{"compound": "α-cristobalite SiO2(101) slab bearing 4.9 single silanols (≡Si-OH) per square nanometer of surface", "system": "band of the bend of OH bonded to Si (mixed with the Si-O stretch of OH bonded to Si; motion of the slab's own bonds; the 3rd highest in wavenumber of 3 such; one mode per cell) at the reacting site before the step B-O-H* + HfCl4 → B-O-HfCl3* + HCl (earlier: BCl3 binds at O-H and loses Cl as HCl, then H2O replaces the grafted group's Cl with OH, releasing HCl (twice)), 1.6 nm² cell", "method": "PBEsol", "remark": "not checked against measurements", "infrared intensity (per cell, field normal to the surface) [km/mol]": 33}